DFT results

Ge3Mo2O9 (space group P-1) / r²SCAN+U / energy of formation: -1.85 eV/atom
copper cadmium germanide Cu3Cd2Ge (space group P4_132) / r²SCAN / energy of formation: 0.01 eV/atom
LiBiO2(OH)2 (space group C2/c) / r²SCAN+rVV10 / energy of formation: -1.26 eV/atom
Zr36WAl17C18 (space group P-6m2) / PBEsol / energy of formation: -0.67 eV/atom
CaAg5BeAl5Te12 (space group C2) / HSEsol / energy of formation: -0.52 eV/atom
Sc2GeS4 (space group Fd-3m) / r²SCAN / energy of formation: -1.57 eV/atom
tetragonal WSi2 / r²SCAN / energy of formation: -0.31 eV/atom; vs expt.: formation enthalpy -22.4 kcal/mol (298 K)
AuP5O13 (space group P21) / r²SCAN+rVV10 / energy of formation: -1.98 eV/atom
BeAlGeN3 (space group P2_1) / HSEsol / energy of formation: -1.04 eV/atom
iron nickel silicide Fe3Ni2Si3 (space group P6_3/mcm) / r²SCAN / energy of formation: -0.34 eV/atom
cesium niobium oxide CsNb3O6 (space group P-62m) / r²SCAN+rVV10 / energy of formation: -2.63 eV/atom
open-framework Si (Si24) / r²SCAN / energy of formation: 0.11 eV/atom
hafnium nitride Hf3N4 (space group C2/m) / r²SCAN / energy of formation: -1.88 eV/atom
intermetallic Ru5OsAl7 (space group I4mm) / r²SCAN / energy of formation: -0.68 eV/atom
Sr2ScO2(BO3) (space group Ima2) / HSEsol / energy of formation: -3.21 eV/atom
lithium mercury tin selenide Li2HgSnSe4 (space group Pmn2_1) / r²SCAN+rVV10 / energy of formation: -0.79 eV/atom
W2TeS3 (space group P3m1) / r²SCAN / energy of formation: -0.64 eV/atom
nickel zirconium telluride NiZrTe2 (space group P3m1) / r²SCAN+rVV10 / energy of formation: -0.73 eV/atom
rubidium mercury hydride Rb2HgH4 (space group Pnma) / r²SCANh / energy of formation: -0.20 eV/atom
La3SbHO2Cl (space group P4/nmm) / r²SCAN+rVV10 / energy of formation: -2.64 eV/atom
intermetallic FrCu7 (space group C2/m) / r²SCAN+rVV10 / energy of formation: 0.12 eV/atom
strontium mercury oxide Sr2HgO3 (space group R-3m) / r²SCAN+rVV10 / energy of formation: -2.26 eV/atom
NaTeO3 (space group R3) / r²SCAN+rVV10 / energy of formation: -1.38 eV/atom
vanadium tungsten oxide V2WO8 (space group P-3m1) / r²SCAN+D4 / energy of formation: -2.40 eV/atom